DFT results

At the SG4 level, Hf2VCN2(11-20) surface [#156] (9.4-Å-thick slab) shows a density of electronic states g(E) within roughly 0.2 eV on either side of the Fermi level of 0.393 states/eV per atom.
At the SevenNet-l3i5 (machine-learned potential) level, TlI3 [#62] shows a V/N of 44.0 Å³ per atom.